First-principles data

HfTaSe2Te2 (space group P2/m), Lu_Hf, substitution level 1/4 by MACE-MPA-0 (machine-learned potential) (remark: doubtful: it includes the strain energy of another functional's geometry) => substitutional energy -0.6 eV
In2Ga3As3Sb2 (space group Cm), Sn_As (site 1 of 3), substitution level 1/9 by r²SCAN (remark: doubtful) => substitutional energy 1.1 eV
Zr2Ni2Ag (space group P4/mbm), Co substituting for Ni, 1 in 12 by HSE (remark: doubtful: it includes the strain energy of another functional's geometry) => substitutional energy 0.8 eV
Y6NiIn2 (space group P-62m), Zr substituting for Y (14-fold site), 1 in 18 by r2SCAN+SOC => substitutional energy 0.2 eV
Sc7Te (space group Cmcm), Br substituting for Te, 1 in 4 by GAM (remark: doubtful: it includes the strain energy of another functional's geometry) => substitutional energy 0.4 eV
A15 V3Au, Ta_Au, substitution level 1/8 by HSE => substitutional energy -0.4 eV
HfMoFe4 (space group F-43m), Ti substituting for Hf, 1 in 4 by TM (remark: doubtful: it includes the strain energy of another functional's geometry) => substitutional energy 0.1 eV
ordered Sc0.8Al0.2N (space group I4/m), Cd_Sc, substitution level 1/12 by PET-MAD-S 1.6 (machine-learned potential) => substitutional energy 6.0 eV
SnGe9Si2 (space group Cm), As_Ge (site 4 of 9), substitution level 1/27 by AM05 (remark: doubtful: it includes the strain energy of another functional's geometry) => substitutional energy 0.5 eV
NbS (space group P3m1), Ni_Nb, substitution level 1/18 by r²SCAN => substitutional energy 0.8 eV
rock salt ScS, Ba_Sc, substitution level 1/16 by r²SCAN (remark: doubtful: it includes the strain energy of another functional's geometry) => substitutional energy 1.4 eV
Ti2Mo3Si4 (space group P21/c), As substituting for Si (next to 4 Mo, 1 Si and 4 Ti), 1 in 16 by r2SCAN+SOC (remark: doubtful: it includes the strain energy of another functional's geometry) => substitutional energy 0.6 eV